Computed values

We ran PET-OMat-S (machine-learned potential) on In5GaN4As2 (P1, No. 1) and found that its mean atomic volume is 19 Å3/atom.

When CsLiHfF6 (P312, No. 149) is calculated with DFT (PBEsol), the c13 is 14.48 GPa, the c33 is 35.11 GPa, the c44 is 10.49 GPa, the ν_H is 0.310, the polycrystalline longitudinal elastic wave velocity v_l is 2.933 km s⁻¹ and the shear sound speed (polycrystalline) is 1.539 km s⁻¹.

We ran HSE06 hybrid DFT on NiCu2Zn (Fm-3m, No. 225) (remark: without LO-TO splitting) and found that its ω_max(Γ) is 236 cm-1.

When Rb2LiIrI5Br (Cm, No. 8) is calculated with vdW-DF2, the mean atomic volume is 39 Å3/atom.